Simulation summary

With HSE06, we obtain for Ir on the Si site (site 2 of 5) in 15R-silicon carbide (sublattice concentration 1/20) (remark: doubtful: it includes the strain energy of another functional's geometry) an energy of substitution of 4.87 eV.
With SCAN, we obtain for a neutral P-on-In antisite in InGaAl2P4 (space group P2221) (32-atom cell, from the pure elements) (remark: doubtful: it includes the strain energy of another functional's geometry) an E_f of 2.75 eV.
With r2SCAN, we obtain for Cl on the O site (site 4 of 4) in triclinic RbSO4F (space group P-1, triclinic) (sublattice concentration 1/16) an energy of substitution of 0.31 eV.
With HSEsol, we obtain for triclinic Hf2Ta3Mo3C8 (space group P1, triclinic) a near-Fermi-level density of states (DOS, window half-width ≈ 0.4 eV) of 0.215 states/eV per atom.